Computed values

[HSE06@PBE] calcite-type ZnCO3, uniaxial ε_[0001] = -3.6%, ε⊥ = 0: calculated E_gap = 5.99 eV
[PBE0] KTlI2 (space group P-3m1, No. 164): calculated E_gap = 4.45 eV
[HSE06@PBE] Li7SbO6 (space group R3, No. 146): calculated E_gap = 5.52 eV
[DFT-r2SCAN] HgBr (space group I4/mmm, No. 139): calculated E_gap = 2.19 eV